Computed values

At the HSE level, Rb3K3TeS2Se3 [R3] (uniaxially strained by +0.75% along [1-100]) shows a calculated band gap of 1.80 eV.

In the lab, MgSiN2 (Pna21) shows a band gap of 5.6 eV (X-ray emission and absorption). At the GAM level, chalcopyrite MgSiN2 shows a calculated band gap of 3.77 eV.

At the HSE level, Sn7S3Se4 [R3m] (fixed Pb7S3Se4 cell) shows a calculated band gap of 0.47 eV.

At the HSE level, NbCo4Ag [F-43m] shows a calculated band gap of 0.00 eV.

At the HSE level, YPd4CuGa2 [P4/mmm] shows a calculated band gap of 0.00 eV.

According to HSE, K2HfTaO6 [Fm-3m] has a calculated band gap of 0.00 eV.

At the GGA-PBEsol level, Mg2STe [P3m1] shows a calculated band gap of 1.45 eV.

At the LDA level, TaW2Mo [C2/m] shows a calculated band gap of 0.00 eV.